First-principles data

- cubic NbOsSn (F4̄3m, No. 216): r²SCAN formation energy from the elements -0.10 eV/atom
- orthorhombic ordered Bi₂Se₁.₅S₁.₅ (Pmc2₁, No. 26): Boltzmann equation in r2SCAN+rVV10 fraction of the phonon thermal conductivity carried by interband tunneling at room temperature (r2SCAN BTE) 18.35 %, average phonon broadening relative to mode frequency at room temperature from the BTE with the r2SCAN functional 4.02 %, mean κ_lat at room temperature obtained by solving the phonon Boltzmann equation with r2SCAN force constants 0.99 W/m·K
- trigonal MgBeMn₂Al₄Mo₃O₁₆ (P3m1, No. 156), (011̄1) surface: r²SCAN (remark: may be polar) surface energy per unit area 1.58 J m⁻²
- rhombohedral ditin trioxide (R3̄, No. 148): HSE06+D3 atomic volume 16.3 Å3/atom